First-principles data

crystal, space group, system, functional, remark, result
β-N₂SZr₂, -, "As at the S position (As_{S}), dopant: As, 25%", r2SCAN+D3(BJ), -, calculated gap between filled and empty levels 0.000 eV
rhombohedral C₂FeMnO₆, R3̄, "Ga at the C position (Ga_{C}), 1 out of 8", DFT-PBEsol, not the ground state, lattice constant a 4.781 Å; lattice constant c 15.14 Å; mean distance from the doped site to its 3 nearest neighbours 1.769 Å; change in volume per atom 2.552 %
orthorhombic Cd₂O₄Sn, Pbam, -, PBE+D3, doubtful: it includes the strain energy of another functional's geometry, energy of formation -1.41 eV per atom
trigonal C₃GeSi₃Sn, P3m1, "Al at the Ge position (Al_{Ge}), 1 out of 4", DFT-PBEsol, -, density of states within about 0.4 eV of the Fermi level 0.148 states/eV per atom
monoclinic BiSb₃Te₆, Cm, "freestanding sheet, 3-layer slab", PBE+D3(BJ), -, mean electron mass 0.09 electron masses
hexagonal AsKMg₄O₃, P6̄m2, -, MS2, doubtful: it includes the strain energy of another functional's geometry, energy of formation -1.69 eV per atom
orthorhombic GeSiW, Cmcm, "(001)-oriented surface, 6.9 Å thick film", DFT (r2SCAN), -, density of states within about 0.2 eV of the Fermi level 0.606 states/eV per atom
rhombohedral AlAsInP, R3m, "neutral In-on-P antisite (In_{P}), 28-atom supercell, elemental reference states", DFT-PBE, doubtful: it includes the strain energy of another functional's geometry, defect formation energy 3.52 eV
cubic ordered CdTe₀.₇₅Se₀.₂₅, P4̄3m, -, BLYP+D3(BJ)+SOC, -, energy of mixing from CdTe and CdSe in the F-43m structure 8.281 meV/atom
orthorhombic PdS₂, -, -, rev-vdW-DF2, -, density of states within about 0.4 eV of the Fermi level 0.255 states/eV per atom
NaLiTaNbO6, R3, -, DFT-PBEsol, -, mean electronic relative permittivity 4.118; long-wavelength refractive index (mean over directions) 2.029; birefringence (extraordinary less ordinary index) -0.390
orthorhombic HfO₅W, Pmma, "neutral Hf-on-W antisite (Hf_{W}), calculated in a cell of 28 atoms", DFT-PBE, -, calculated widest gap near the Fermi level 1.396 eV; calculated gap between filled and empty levels 0.000 eV